Simulation summary

HfTaSi4 (Pmma, #51), (100) slab, 3.6 Å slab; LDA; vacuum work function: 4.62 eV
hexagonal MoTe2, freestanding sheet, 2-layer; rev-vdW-DF2; average nearest-neighbor distance: 2.729 Å; geometric thickness (center to center of the outermost atoms): 10.65 Å; mean interlayer distance: 7.027 Å
TiPtSiGe (Pmc21); PET-OMAD-S (machine-learned potential) (remark: doubtful: it relaxed to a cell whose proportions differ from the given one's by over 8%); E_form: -0.57 eV atom⁻¹
In3PAsSb (Imm2, #44), (010) slab, 8.9 Å slab; PBE+D3(BJ); EA: 4.05 eV